Simulation summary

Compound, Symmetry, Functional, E − E(Pnma) [meV/atom]
tetragonal oxygen difluoride, P4_2/mnm, vdW-DF3-opt2, 483.7
cubic neptunium, Im-3m, CHGNet 0.3.0 (machine-learned potential), 285.6